DFT results

With DFT-PBE, we obtain for CuPt-ordered GaAlAs2 (space group R3m) a theoretical smallest direct gap of 0.668 eV.

Calculations on GaAlIn₂O₆ (space group Cm) with PBE0@PBE yield a theoretical smallest direct gap of 4.625 eV.